DFT results

formula & space group & theory & result & experiment \\
\hline
Cs2Hg3Sn2 & P-43m & r²SCAN & theoretical band-gap energy 0.00 eV & - \\
CALYO & C2/m & r²SCAN & magnetization M 0.00 Bohr magnetons per atom & - \\
TlAgTe$_2$ & I$\bar{4}$2d & HSE & formation enthalpy -0.21 eV/atom & TlAgTe2 (phase not stated): formation enthalpy -0.185 eV/atom (298 K, EMF) \\
Co8TiS8 & Fm-3m & GGA-PBEsol & maximum local moment m$_{max}$ 0.56 Bohr magnetons; magnetisation μ$_{0M}$ 0.00 T; Fermi-level spin polarization magnitude 0.0 %; magnetic energy difference ΔE = E$_{other}$ − E$_{FM}$ (lowest-energy other order) -17 meV per magnetic atom & - \\
CsZnBi & P6$_3$/mmc & r²SCAN+rVV10 & modulus of elasticity in shear 15 GPa; E-modulus 38 GPa & - \\
CsNa$_2$Au$_3$S$_3$ & Pmma & HSE & theoretical band-gap energy 2.82 eV & - \\
Cs3Mo2I9 & P-3m1 & r²SCAN+rVV10 & maximum local moment m$_{max}$ 2.27 Bohr magnetons; magnetisation μ$_{0M}$ 0.00 T; magnetic energy difference ΔE = E$_{other}$ − E$_{FM}$ (lowest-energy other order) -23 meV per magnetic atom & - \\
D022 VPt$_3$ & - & r²SCAN & volumetric mass density 17.93 g/cc; cohesive energy per atom 5.95 eV/atom; DOS(E$_F$) 0.72 per eV per atom & - \\